electron-impact cracking of MnOBr gas to MnBr⁺ + O + 2e⁻ by ωB97M-V//ωB97X-D3(BJ) (remark: not checked against measurements; spin-contaminated) => thermochemical threshold energy at 0 K 11.70 eV
clean (101) surface of anatase TiO₂, reaction Ti(HCOO)3* + HCOOH(g) → Ti(HCOO)4* + H* (on O) at a top Ti atom (originally bonded to 5 O), cell area 1.55 nm² by r2SCAN+rVV10 (remark: not checked against measurements; a state may be metastable; the last uptake includes an O atom's return to its site) => reaction energy of the ligand's uptake -1.13 eV